Simulation summary

Formula & Space group & Theory & T$_{vis}$ (daylight, 10 nm thick film) [%] & −ε$_1$/ε$_2$ at 633 nm & Power reflection coefficient at 633 nm [%] & Polarization contrast in reflectance at 633 nm [points] & Color coordinate difference a* − b* \\
\hline
InSn2Sb & I-42d & r2SCAN+rVV10 & 26 & 0.00 & 44 & 0 & 0.0 \\